Computed values

r2SCAN run on SrPt2Si(11-20) slab [#180], 4.1 Å thick film finished: mean nearest-neighbour distance = 2.445 Å, film thickness (nucleus to nucleus) = 3.958 Å, minimum interatomic distance = 2.263 Å
MS-PBEl run on rock-salt TiC [Fm-3m], Rh substituting for Ti, 1 in 16 finished: density of states within about 0.4 eV of the Fermi energy = 0.219 states/eV per atom
optB88-vdW run on PtCu4(110) slab [#139], 7.7 Å thick film finished: work function φ = 5.26 eV
r2SCAN run on Mg3CdO4 [#65], S_O center (next to 1 Cd and 5 Mg), 1 out of 16 finished: ΔE_sub = 3.80 eV
PBEsol+D3(BJ) run on rock-salt NaCl [Fm-3m], (001) surface, 11.2 Å film finished: electron affinity = 1.57 eV [experiment: NaCl (rock salt, Fm-3m): electron affinity 0.5 eV (single crystal, from lowering of Na work function at Na colloids in NaCl, photoconductivity versus photoemission threshold)]
r2SCAN+D4 run on As2SSe2 [C2/m], Cd substituting for As (6-fold site), 1 in 12 finished: ΔE_sub = -0.64 eV
r2SCAN+D3(BJ)-ATM run on RbNa2AcI6 [#146], Sr_Ac center, 1 out of 4 finished: total spin moment per cell = 0.994 Bohr magnetons, maximum site-projected spin moment = 0.178 Bohr magnetons
r2SCAN run on Zr4CuAs(101) slab [#124], 8.3 Å thick film finished: work function φ = 3.53 eV
r2SCANh run on SrRuIrO6 [P312] (remark: doubtful) finished: theoretical largest energy gap near the Fermi level = 1.188 eV, theoretical HOMO-LUMO gap = 1.188 eV, maximum site-projected spin moment = 1.909 Bohr magnetons
LDA run on MnFeCo3Ni3 [#12] (remark: doubtful: it includes the strain energy of another functional's geometry) finished: formation energy from the elements = 0.01 eV per atom
LDA run on PdTl2 [#140], Li_Pd center, 1 out of 8 (remark: doubtful: it includes the strain energy of another functional's geometry) finished: ΔE_sub = -0.19 eV
HISS run on Pt5NiGeSi2(010) slab [#38], 17.3 Å thick film finished: theoretical band gap E_g = 0.00 eV
r2SCAN run on cesium hexafluoroplatinate(IV) (Cs2PtF6) [#164], (10-10) surface plane, 10.7 Å thick film finished: valence band maximum below the vacuum level = 5.75 eV
r2SCAN run on Cr3Rh7(100) slab [#12], 13.2 Å thick film (remark: not the ground state; doubtful: a reported test of magnetic order or of stability may not show what is said of it) finished: magnetization M = 0.61 μ_B/atom
HSE06 run on aluminum arsenate (AlAsO4) [#65], N_O center (next to 2 Al and 1 As), 1 out of 32 finished: ΔE_sub = 4.90 eV
PBEsol run on PdNi2Al3 [#123] finished: formation energy from the elements = -0.74 eV per atom